Calculated properties

HISS run on Ba2CuP2O8 [C2/m], (001) surface, 6.6 Å film (remark: not the ground state) finished: calculated band gap = 4.73 eV
HISS+SOC run on NbSiSe [P4/nmm, no. 129], isolated sheet, 1 layer finished: calculated band gap = 0.00 eV